La<sub>7</sub>Ac<sub>2</sub>In<sub>3</sub>N<sub>3</sub> in Cmmm, No. 65 / PBE / energy of formation -0.82 eV/atom
BaBeSiO4 in P63 / r²SCAN / energy of formation -3.19 eV/atom
lead hydroxide (Pb(OH)<sub>2</sub>) in P-3m1, No. 164 / r2SCAN+rVV10 / energy of formation -1.07 eV/atom; vs observed: Pb(OH)2 (phase not stated): formation enthalpy -514.5 kJ/mol (298.15 K)
Sm<sub>5</sub>AgS<sub>8</sub> in I-4, No. 82 / r²SCAN / energy of formation -2.14 eV/atom